Computed values

TaN (Fm-3m), free-standing 0.59 nm diameter [110] nanowire, 8 atoms per repeat, as Ta4N4
functional: DFT-r2SCAN
remark: magnetic here, unlike the bulk, perhaps spuriously
largest atomic magnetic moment: 0.30 μB
lowest atomic magnetic moment (negative if opposed to the largest): -0.30 μB
net sum of the atomic magnetic moments (per 8-atom cell): 0.00 μB

tantalum trialuminide (I4/mmm), mode I cleavage on (101), D0₂₂, cleaved between planes 0.87 Å apart, Al-terminated on both sides
functional: DFT-r2SCAN
remark: r2SCAN probably overstates the clean faces' magnetism
largest atomic magnetic moment (at a rigid opening of 3.6 Å): 0.10 μB
largest atomic magnetic moment (rigidly separated, far apart): 0.11 μB

RhSi (P213), free-standing 0.44 nm diameter [110] nanowire, 8 atoms per repeat, as Rh4Si4
functional: DFT-r2SCAN
remark: partly reconstructed from the ideal cut; magnetic here, unlike the bulk, perhaps spuriously; another spin state competes; another spin state is nearly tied, and may conduct very differently
largest atomic magnetic moment: 0.05 μB
lowest atomic magnetic moment (negative if opposed to the largest): 0.01 μB
net sum of the atomic magnetic moments (per 8-atom cell): 0.21 μB

cobalt metal (P6$_3$/mmc), substrate-free layer, 0.79 nm thick, parallel to the (0001) plane, 4-atomic-layer slab, ordered H adsorption on the top side at a coverage of 9.6 × 10¹⁴ atoms/cm²
functional: DFT-PBEsol
largest atomic magnetic moment: 1.71 μB
lowest atomic magnetic moment (negative if opposed to the largest): -0.02 μB
net sum of the atomic magnetic moments (per 9-atom cell): 12.86 μB

Al3Ti (I4/mmm), free-standing 2.28 nm thick (112) film, D022 structure, 10 atomic layers
functional: RPBE on rescaled r2SCAN geometries
remark: functionals differ widely on its moments
largest atomic magnetic moment: 0.00 μB

osmium monosilicide (Pm-3m), substrate-free layer, 1.91 nm thick, parallel to the (100) plane, atomic layers: 13, termination: Si on both faces
functional: DFT-r2SCAN
remark: magnetic here, unlike the bulk, perhaps spuriously; functionals differ widely on its moments; another spin state competes
largest atomic magnetic moment: 0.14 μB
lowest atomic magnetic moment (negative if opposed to the largest): -0.14 μB
net sum of the atomic magnetic moments (per 13-atom cell): 0.00 μB

hafnium(III) nitride (Fm-3m), free-standing wire, 0.8 nm across and running along [110],, 14-atom Hf$_7$N$_7$ repeat unit
functional: PBEsol on rescaled r2SCAN geometries
largest atomic magnetic moment: 0.22 μB
lowest atomic magnetic moment (negative if opposed to the largest): 0.00 μB
net sum of the atomic magnetic moments (per 14-atom cell): 0.47 μB

cobalt disilicide (Fm-3m), free-standing wire, 1.94 nm across and running along [110],, 89-atom Co$_{30}$Si$_{59}$ repeat unit
functional: DFT-r2SCAN
remark: its moments are unsure; another spin state competes
largest atomic magnetic moment: 0.00 μB

metallic rhodium (Fm-3m), cleavage fracture along a (111) sheet of He_i defects, 4.0 He atoms/nm² (1 per 4 primitive surface cells), charge-neutral supercell, cleaved between atomic layers 2.19 Å apart
functional: DFT-r2SCAN
remark: r2SCAN probably overstates the clean faces' magnetism
largest atomic magnetic moment (at a rigid opening of 1.4 Å): 0.47 μB
largest atomic magnetic moment (at a rigid opening of 2.2 Å): 0.55 μB
largest atomic magnetic moment (rigidly separated, far apart): 0.56 μB

tantalum disilicide (P6$_2$22), free-standing wire, 1.07 nm across and running along [2-1-10],, 30-atom Ta$_{10}$Si$_{20}$ repeat unit
functional: PBEsol on rescaled r2SCAN geometries
remark: partly reconstructed from the ideal cut; functionals differ widely on its moments
largest atomic magnetic moment: 0.00 μB

intermetallic Mo$_3$Al (Pm-3n), free-standing wire, 0.81 nm across and running along [110],, 24-atom Al$_6$Mo$_{18}$ repeat unit
functional: DFT-r2SCAN
remark: magnetic here, unlike the bulk, perhaps spuriously; functionals differ widely on its moments; its moments gain little, and may vanish with more k-points
largest atomic magnetic moment: 0.46 μB
lowest atomic magnetic moment (negative if opposed to the largest): -0.08 μB
net sum of the atomic magnetic moments (per 24-atom cell): 1.60 μB

niobium disilicide (P6$_2$22), free-standing wire, 0.87 nm across and running along [0001],, 27-atom Nb$_9$Si$_{18}$ repeat unit
functional: PBEsol on rescaled r2SCAN geometries
remark: partly reconstructed from the ideal cut; functionals differ widely on its moments
largest atomic magnetic moment: 0.00 μB

nickel (Fm-3m), substrate-free layer, 1.8 nm thick, parallel to the (111) plane, thickness of 9 atomic planes
functional: r2SCAN on rescaled PBEsol geometries
largest atomic magnetic moment: 0.80 μB
lowest atomic magnetic moment (negative if opposed to the largest): 0.72 μB
net sum of the atomic magnetic moments (per 9-atom cell): 6.82 μB

elemental ruthenium (P6$_3$/mmc), brittle cleavage along a (0001) sheet of Co solutes occupying Ru lattice sites, 5.26 Co atoms/nm² (1 per 3 primitive surface cells), charge-neutral supercell, cleaved between atomic layers 2.13 Å apart
functional: DFT-r2SCAN
largest atomic magnetic moment (at a rigid opening of 0.25 Å): 1.89 μB
largest atomic magnetic moment (at a rigid opening of 0.45 Å): 1.97 μB
largest atomic magnetic moment (at a rigid opening of 0.55 Å): 1.99 μB
largest atomic magnetic moment (at a rigid opening of 0.65 Å): 2.00 μB
largest atomic magnetic moment (at a rigid opening of 0.9 Å): 2.02 μB
largest atomic magnetic moment (at a rigid opening of 1.4 Å): 2.06 μB

elemental iron (Im-3m), brittle cleavage along a (100) sheet of Al solutes occupying Fe lattice sites, 3.22 Al atoms/nm² (1 per 4 primitive surface cells), charge-neutral supercell, cleaved between atomic layers 1.39 Å apart
functional: DFT-PBEsol
largest atomic magnetic moment (rigidly separated, far apart): 2.90 μB